Simulation summary

In₂S₄Yb (Cccm, orthorhombic) was studied in DFT-r2SCAN, where its single-crystal elastic constant C11 equals 139 GPa, its single-crystal elastic constant C12 equals 19.4 GPa, its single-crystal elastic constant C13 equals 25.3 GPa, its single-crystal elastic constant C22 equals 59.0 GPa, its single-crystal elastic constant C23 equals 22.7 GPa and its single-crystal elastic constant C33 equals 73.6 GPa.
Ag₄Au₃Zn (C2/m, monoclinic) was studied in DFT-r2SCAN, where its L* equals 93, its CIE 1976 a* coordinate equals -4, its b* (CIELAB color) equals 14 and its chroma in the CIE L*a*b* colour space equals 14.
Within DFT-r2SCAN, MgNi2As (Cmcm) is found to have a distance between the nearest nickel and arsenic atoms of 2.32 Å and a distance between the nearest magnesium and arsenic atoms of 2.68 Å.
Within r2SCAN+rVV10, spinel MnSe₄Yb₂ is found to have an average atomic basin volume of ytterbium from Bader analysis of 15.2 Å³, an average atomic basin volume of manganese from Bader analysis of 15.4 Å³ and an average atomic basin volume of selenium from Bader analysis of 34.8 Å³.
Within DFT-r2SCAN, Ga₃IrY (Pm3̄m, cubic) is found to have a n(Y 4d) per atom summed over filled states of 2.3, a centre of gravity of the occupied Y 4d states with respect to the Fermi energy of -3.10 eV, a n(Ir 5d) per atom summed over filled states of 8.0, a centre of gravity of the occupied Ir 5d states with respect to the Fermi energy of -3.21 eV, a n(Ga 4s) per atom summed over filled states of 1.1 and a centre of gravity of the occupied Ga 4s states with respect to the Fermi energy of -7.02 eV.
Within DFT-r2SCAN, AuBiPd₆ (Fm3̄m, cubic) is found to have a bulk modulus of 161 GPa.
Within r2SCAN+rVV10, AgC2N3 (P3121) is found to have an average QTAIM charge of Ag of 0.67 e, an average QTAIM charge of C of 1.84 e and an average QTAIM charge of N of -1.45 e.
Within DFT-r2SCAN, Li4Y3SbSe8 (R-3m) is found to have an electric field gradient Vzz at Y of 0.53 ×10²¹ V/m², an asymmetry parameter of the electric field gradient at Y of 0.73, an electric field gradient Vzz at Sb of -1.90 ×10²¹ V/m², an asymmetry parameter of the electric field gradient at Sb of 0.00, a magnitude of e²qQ/h at the Sb site of 24.9 MHz and a frequency of the uppermost Sb NQR line of 7.48 MHz.